Simulation summary

Li₂Mg₅Ga₄Te₁₂ (P1) by the study of doping limits (r2SCAN, against HSE06's band edges) → n-type doping limit below the conduction-band bottom 1.08 eV, p-type doping limit above the valence-band top 0.94 eV, lower doping limit 0.94 eV
Sc₄C₃ (I4̄3d) by the study of doping limits (r2SCAN, against HSE06's band edges) → n-type doping limit below the conduction-band bottom -0.26 eV, p-type doping limit above the valence-band top -0.43 eV
AgAu2Al3O6 (C2/m) by the study of doping limits (r2SCAN, against HSE06's band edges) → n-type doping limit below the conduction-band bottom 1.14 eV, p-type doping limit above the valence-band top -1.99 eV
PbSe (Cmcm) by the study of doping limits (r2SCAN+rVV10, against HSE06's band edges) → n-type doping limit below the conduction-band bottom -0.11 eV, p-type doping limit above the valence-band top -0.24 eV
Zn₂ZrTiN₄ (Pc) by the study of doping limits (r2SCAN, against HSE06's band edges) → n-type doping limit below the conduction-band bottom 0.64 eV, p-type doping limit above the valence-band top 1.69 eV, lower doping limit 0.64 eV
α-GeSe (Pnma) by the study of doping limits (r2SCAN+rVV10, against HSE06's band edges) → n-type doping limit below the conduction-band bottom 0.46 eV
RbY₂AsTe₂ (P3̄m1) by the study of doping limits (r2SCAN+rVV10, against HSE06's band edges) → n-type doping limit below the conduction-band bottom -1.17 eV, p-type doping limit above the valence-band top -0.14 eV
MgGa₂Te₄ (Pc) by the study of doping limits (r2SCAN+rVV10, against HSE06's band edges) → n-type doping limit below the conduction-band bottom 0.78 eV, p-type doping limit above the valence-band top 0.60 eV, lower doping limit 0.60 eV